First-principles data

DFT (PBEsol) run on trigonal Co₂Ru₂MoNb in P3̄m1, #164, 2:2 superlattice finished: spectral reflectance at 589 nm = 66.97 %, refractive index at a wavelength of 589 nm = 5.005, extinction coefficient k at 589 nm = 4.955, refractive index at a wavelength of 193 nm = 0.965, extinction coefficient k at 193 nm = 2.851
r2SCAN meta-GGA run on tetragonal GaHf₂ in I4/mcm, #140 (remark: doubtful: two programs disagree under PBEsol) finished: spectral reflectance at 589 nm = 41.69 %, extinction coefficient k at 589 nm = 2.185, refractive index at a wavelength of 193 nm = 2.616
OFR2 run on tetragonal Mn₂NbHf in P4/mmm, #123 finished: spectral reflectance at 589 nm = 59.06 %, refractive index at a wavelength of 589 nm = 4.820, extinction coefficient k at 589 nm = 3.636, refractive index at a wavelength of 193 nm = 1.019, extinction coefficient k at 193 nm = 2.868
r2SCAN meta-GGA run on tetragonal Zn₂Ir₂VTiMg₂ in P4̄m2, #115, 1:1 superlattice finished: spectral reflectance at 589 nm = 60.20 %, refractive index at a wavelength of 589 nm = 3.204, extinction coefficient k at 589 nm = 3.812, refractive index at a wavelength of 193 nm = 1.196, extinction coefficient k at 193 nm = 1.999
r2SCAN meta-GGA run on tetragonal Pt₄La in I4/mmm, #139 finished: spectral reflectance at 589 nm = 56.93 %, refractive index at a wavelength of 589 nm = 3.523, extinction coefficient k at 589 nm = 3.501, refractive index at a wavelength of 193 nm = 1.367, extinction coefficient k at 193 nm = 2.111
DFT (PBEsol) run on tetragonal Hg₂CuBSe₄ in I4̄, #82 finished: spectral reflectance at 589 nm = 40.26 %, refractive index at a wavelength of 589 nm = 3.499, extinction coefficient k at 589 nm = 1.786, refractive index at a wavelength of 193 nm = 1.766, extinction coefficient k at 193 nm = 1.788
DFT (PBEsol) run on Sr2SiGeO6 in P4/mmm, 1 + 1 superlattice finished: spectral reflectance at 589 nm = 14.58 %, refractive index at a wavelength of 589 nm = 2.229, extinction coefficient k at 589 nm = 0.108, refractive index at a wavelength of 193 nm = 2.488, extinction coefficient k at 193 nm = 0.211
r2SCAN meta-GGA run on orthorhombic Sn₂HgCdSe₂ in Pmma, #51, 2:2 superlattice finished: spectral reflectance at 589 nm = 51.91 %, extinction coefficient k at 589 nm = 2.933, refractive index at a wavelength of 193 nm = 0.755, extinction coefficient k at 193 nm = 1.569
DFT (PBEsol) run on tetragonal Ga₂HgZnNi₂ in P4̄m2, #115, 2:2 superlattice finished: spectral reflectance at 589 nm = 40.10 %, refractive index at a wavelength of 589 nm = 2.611, extinction coefficient k at 589 nm = 2.097, refractive index at a wavelength of 193 nm = 0.964, extinction coefficient k at 193 nm = 2.000
r2SCAN meta-GGA run on Hg3ZnSeSTe2 in P3m1, 3 + 3 superlattice finished: spectral reflectance at 589 nm = 29.23 %, refractive index at a wavelength of 589 nm = 3.231, extinction coefficient k at 589 nm = 0.601, refractive index at a wavelength of 193 nm = 1.812, extinction coefficient k at 193 nm = 1.978
r2SCAN meta-GGA run on Cr2CN in C2/m, 2 + 2 superlattice finished: spectral reflectance at 589 nm = 64.52 %, refractive index at a wavelength of 589 nm = 3.290, extinction coefficient k at 589 nm = 4.322, refractive index at a wavelength of 193 nm = 2.218, extinction coefficient k at 193 nm = 2.334
r2SCAN meta-GGA run on cubic TiSe₂ (titanium diselenide) in Fd3̄m, #227 finished: spectral reflectance at 589 nm = 34.33 %, refractive index at a wavelength of 589 nm = 2.383, extinction coefficient k at 589 nm = 1.752, refractive index at a wavelength of 193 nm = 0.717, extinction coefficient k at 193 nm = 1.497; vs experiment: TiSe2 (P-3m1): refractive index = 5.92
AM05 run on hexagonal CrAs₂ (chromium diarsenide) in P6₃/mmc, #194 finished: spectral reflectance at 589 nm = 50.27 %, refractive index at a wavelength of 589 nm = 4.864, extinction coefficient k at 589 nm = 2.176, refractive index at a wavelength of 193 nm = 1.029, extinction coefficient k at 193 nm = 2.420
CAM-B3LYP run on rhombohedral Zn₄SeTe₃ in R3m, #160 finished: spectral reflectance at 589 nm = 17.27 %, refractive index at a wavelength of 589 nm = 2.422, extinction coefficient k at 589 nm = 0.000, refractive index at a wavelength of 193 nm = 3.483, extinction coefficient k at 193 nm = 1.108
r2SCAN meta-GGA run on trigonal Sr₄Ag₄AsPBi₂ in P3m1, #156, 1:1 superlattice finished: spectral reflectance at 589 nm = 44.07 %, refractive index at a wavelength of 589 nm = 4.663, extinction coefficient k at 589 nm = 1.131, refractive index at a wavelength of 193 nm = 1.484, extinction coefficient k at 193 nm = 1.662
DFT (PBEsol) run on InVO4 in I41/a (remark: doubtful: two programs disagree under PBEsol) finished: spectral reflectance at 589 nm = 22.23 %, extinction coefficient k at 589 nm = 0.044, extinction coefficient k at 193 nm = 1.823
MS-B86bl run on tetragonal Cd₂Co₂AuRhTa₂ in P4̄m2, #115, 1:1 superlattice (remark: doubtful) finished: spectral reflectance at 589 nm = 53.43 %, refractive index at a wavelength of 589 nm = 3.985, extinction coefficient k at 589 nm = 3.063, refractive index at a wavelength of 193 nm = 1.555, extinction coefficient k at 193 nm = 2.062
r2SCAN meta-GGA run on Ta2Pd in I4/mcm finished: spectral reflectance at 589 nm = 60.87 %, refractive index at a wavelength of 589 nm = 3.178, refractive index at a wavelength of 193 nm = 1.568, extinction coefficient k at 193 nm = 2.019
r2SCAN meta-GGA run on TaNbPd in P4/nbm, 2 + 2 superlattice finished: spectral reflectance at 589 nm = 61.80 %, refractive index at a wavelength of 589 nm = 3.112, extinction coefficient k at 589 nm = 3.960, refractive index at a wavelength of 193 nm = 1.357, extinction coefficient k at 193 nm = 2.180